r2SCAN+rVV10 predicts that the ligand transfer F* + AlCl(CH3)2 → CH3* + AlFCl(CH3), which hands CH3 to a top Mg atom (originally bonded to 5 F; already with 1 CH3 in place of as many F) on MgF2(110) (1.58 nm² cell) (remark: the ligand ends on another atom) has a d(C-Mg) in the product for the intended bond of 3.57 Å.